DFT results

Q: What does rev-vdW-DF2 give for the band of the Si-O stretch of OH bonded to Si (the lower in wavenumber of 2 such; 2 modes per cell) at the reacting site after the step O-H* + Si(nPr)(OMe)3 → O-Si(OMe)3* + C3H8 on amorphous SiO2 with 4.1 OH per nm² (1.5 nm² cell) (remark: such values missed their lab check in r2SCAN+rVV10; one small patch, and a learned potential made the glass; the product may have lower forms)?
A: The harmonic wavenumber (intensity-weighted mean) is 917 cm-1.